First-principles data

With MACE-MPA-0 (machine-learned potential), we obtain for hexagonal Ti₆Se₅O (space group P6̄2m) a formation enthalpy of -1.1 eV/atom.
With LDA, we obtain for cubic OsCeNaH₆ (space group F4̄3m) (at 8 GPa) a largest atomic spin magnetic moment of 0.863 μB.
Calculations on monoclinic Cd₂BaRb₂O₄ (space group C2/m) with r²SCAN+D3(BJ) (remark: doubtful: it includes the strain energy of another functional's geometry) yield a formation enthalpy of -1.6 eV/atom.
Calculations on TaPtSi (space group P63mc) with LDA yield a near-Fermi-level density of states (DOS, window half-width ≈ 0.2 eV) of 0.591 states/eV per atom.
With PBEsol, we obtain for V3InC2 (space group P63/mmc) a volume per atom of 12 Å^3/atom.
Calculations on Ruddlesden–Popper caesium tetrachlorocadmate with MN12-SX yield a calculated smallest valence-to-conduction band gap at the same k-point of 4.971 eV.
With BLYP, we obtain for trigonal PbLaSbO₆ (space group P312) (remark: doubtful) a hole conductivity effective mass (directional harmonic mean) of 3.411 m_e.
Calculations on FrAlS2 (space group C2/c) with DD-PBE0 yield a calculated smallest valence-to-conduction band gap at the same k-point of 5.279 eV.